First-principles data

Task: estimate the PET-OMAD-S (machine-learned potential) result for CaCd3F8 [Pm-3m, #221].
Answer: energy of mixing from CaF2 and CdF2 in the Fm-3m structure 0.845 meV/atom

Task: estimate the LDA (VWN) result for Ca3CdF8 [Pm-3m, #221] (remark: doubtful: it includes the strain energy of another functional's geometry).
Answer: energy of mixing from CaF2 and CdF2 in the Fm-3m structure 2.797 meV/atom